DFT results

Q: What does rev-vdW-DF2 give for Ir(EtCp)(CO)2 adsorbed on Ir(111) precovered with 5.6 CO per nm² (periodic surface cell of 1.61 square nanometres)?
A: The shortest bond from adsorbate Ir to surface Ir is 2.61 Å, the shortest bond from adsorbate C to surface Ir is 1.97 Å, the longest C-C bond length within the adsorbate is 1.52 Å, the longest Ir-C bond length within the adsorbate is 2.32 Å and the C-O bond length within the adsorbate is 1.19 Å.